We ran PBEsol ΔSCF on r2SCAN+rVV10 geometries on an O atom (in Cl3H2HfO3Zr; bonded to H, Hf and Zr) of the adsorbed product of the step Hf-O-H* + ZrCl4 → Hf-O-ZrCl3* + HCl (earlier: HfCl4 binds at O-H and loses Cl as HCl, then H2O replaces the grafted group's Cl with OH, releasing HCl (three times)) on α-cristobalite SiO2(101) slab with single (Q3) silanols at a coverage of 4.9 nm⁻² (coverage 0.61 per nm²) (remark: its lab check passed, but had no case like this; the product may have lower forms) and found that its O 1s XPS peak position on a binding-energy scale zeroed at the adsorbate-free surface's vacuum level and calibrated with one measured line is 538.45 eV and its O 1s binding energy shift relative to the substrate peak is 0.51 eV.